First-principles data

* TiN(111) bearing a full monolayer of O on the next N sites, one third of them capped with H, vs. amorphous SiO$_2$ at 4.1 OH/nm², initial uptake of MoCl5 after the inhibitor bis(dimethylamino)dimethylsilane (100 Pa; a layer with a one-molecule gap in each cell wherever it stays), under 10 Pa of precursor: transition-state theory on r2SCAN+rVV10 (no better than guessing on published processes) (remark: this method missed its lab check on sticking probabilities; first steps on ideal surfaces, not a film's selectivity; one patch of a glass that a learned potential made; the slab has a lower form; this approach missed its lab check on selectivity; uptake on oxidised TiN is rough) log₁₀ of the uptake selectivity ratio, oxidized TiN over SiO$_2$, at 250 °C 4.9